Simulation summary

When rhombohedral TlGaSeTe (R3m) is calculated with r2SCAN+D3(BJ), the second-order elastic constant C44 is 8.83 GPa and the ν_VRH is 0.265.
When hexagonal LuIn2 intermetallic (P6/mmm) is calculated with MACE-MPA-0 (machine-learned potential), the second-order elastic constant C44 is 34.95 GPa, the ν_VRH is 0.319, the speed of sound (longitudinal, polycrystalline) is 3.025 km s⁻¹, the isotropic aggregate V_S is 1.560 km s⁻¹ and the Debye temperature derived from elastic moduli is 177.9 K.
When tetragonal magnesium manganese silicide MgMnSi (P4/nmm) is calculated with HSE06 (remark: doubtful), the second-order elastic constant C44 is 40.95 GPa, the ν_VRH is 0.218, the speed of sound (longitudinal, polycrystalline) is 5.996 km s⁻¹, the isotropic aggregate V_S is 3.602 km s⁻¹ and the Debye temperature derived from elastic moduli is 452.8 K.
We ran PET-OMAD-S (machine-learned potential) on TaRu4Al3 (P4/mmm) and found that its second-order elastic constant C44 is 113.4 GPa, its ν_VRH is 0.287, its speed of sound (longitudinal, polycrystalline) is 5.980 km s⁻¹, its isotropic aggregate V_S is 3.271 km s⁻¹ and its Debye temperature derived from elastic moduli is 453.6 K.
We ran PET-OMat-S (machine-learned potential) on SrMnZnP (P4/nmm) and found that its second-order elastic constant C44 is 9.73 GPa, its ν_VRH is 0.322, its speed of sound (longitudinal, polycrystalline) is 4.040 km s⁻¹, its isotropic aggregate V_S is 2.071 km s⁻¹ and its Debye temperature derived from elastic moduli is 251.5 K.
We ran PET-OMAD-S (machine-learned potential) on LiGa2PSe2 (I-4m2) and found that its second-order elastic constant C44 is 17.52 GPa, its ν_VRH is 0.308, its speed of sound (longitudinal, polycrystalline) is 4.236 km s⁻¹, its isotropic aggregate V_S is 2.230 km s⁻¹ and its Debye temperature derived from elastic moduli is 265.5 K.
We ran MACE-MPA-0 (machine-learned potential) on tetragonal ZrIr8 intermetallic (I4/mmm) and found that its second-order elastic constant C44 is 199.4 GPa, its ν_VRH is 0.287, its speed of sound (longitudinal, polycrystalline) is 5.375 km s⁻¹, its isotropic aggregate V_S is 2.936 km s⁻¹ and its Debye temperature derived from elastic moduli is 395.2 K.
We ran MACE-MPA-0 (machine-learned potential) on tetragonal CuCdGe2As4 (I-4) and found that its second-order elastic constant C44 is 26.82 GPa, its ν_VRH is 0.339, its speed of sound (longitudinal, polycrystalline) is 3.986 km s⁻¹, its isotropic aggregate V_S is 1.968 km s⁻¹ and its Debye temperature derived from elastic moduli is 227.5 K.
When tetragonal Fe2Ru4InGa intermetallic (P4/mmm) is calculated with SevenNet-l3i5 (machine-learned potential), the second-order elastic constant C44 is 65.81 GPa, the ν_VRH is 0.377, the speed of sound (longitudinal, polycrystalline) is 5.106 km s⁻¹, the isotropic aggregate V_S is 2.271 km s⁻¹ and the Debye temperature derived from elastic moduli is 313.8 K.
We ran GGA-PBEsol on trigonal RbNaPb2Bi2 intermetallic (P3m1) and found that its second-order elastic constant C44 is 11.71 GPa, its ν_VRH is 0.299, its speed of sound (longitudinal, polycrystalline) is 2.141 km s⁻¹, its isotropic aggregate V_S is 1.147 km s⁻¹ and its Debye temperature derived from elastic moduli is 114.2 K.
We ran PET-MAD-S 1.6 (machine-learned potential) on tetragonal V4Pt5Pd intermetallic (P4/mmm) and found that its second-order elastic constant C44 is 110.6 GPa, its ν_VRH is 0.296, its speed of sound (longitudinal, polycrystalline) is 4.934 km s⁻¹, its isotropic aggregate V_S is 2.655 km s⁻¹ and its Debye temperature derived from elastic moduli is 364.2 K.
When ZnMnSi (P4/nmm) is calculated with SevenNet-0 (machine-learned potential) (remark: not the ground state), the second-order elastic constant C44 is 9.28 GPa, the ν_VRH is 0.404, the speed of sound (longitudinal, polycrystalline) is 4.535 km s⁻¹, the isotropic aggregate V_S is 1.819 km s⁻¹ and the Debye temperature derived from elastic moduli is 255.4 K.
When Mn7S2Te5 (R3m) is calculated with MACE-MPA-0 (machine-learned potential), the second-order elastic constant C44 is 11.78 GPa, the ν_VRH is 0.321, the speed of sound (longitudinal, polycrystalline) is 3.559 km s⁻¹, the isotropic aggregate V_S is 1.827 km s⁻¹ and the Debye temperature derived from elastic moduli is 196.3 K.
We ran rigid-ion Morse (force field) on rhombohedral magnesium aluminum oxide Mg3Al2O6 (R3m) and found that its second-order elastic constant C44 is 34.81 GPa, its ν_VRH is 0.415, its speed of sound (longitudinal, polycrystalline) is 8.153 km s⁻¹, its isotropic aggregate V_S is 3.111 km s⁻¹ and its Debye temperature derived from elastic moduli is 480.1 K.
We ran GGA-PBEsol on trigonal CoCu intermetallic (P-3m1) and found that its second-order elastic constant C44 is 38.66 GPa and its largest local magnetic moment (spin contribution) is 1.734 Bohr magnetons.
When tetragonal barium lutetium oxide Ba2Lu2O5 (P4/mmm) (20 GPa) is calculated with PET-MAD-S 1.6 (machine-learned potential), the second-order elastic constant C44 is 45.54 GPa, the ν_VRH is 0.346, the speed of sound (longitudinal, polycrystalline) is 5.378 km s⁻¹, the isotropic aggregate V_S is 2.609 km s⁻¹ and the Debye temperature derived from elastic moduli is 357.3 K.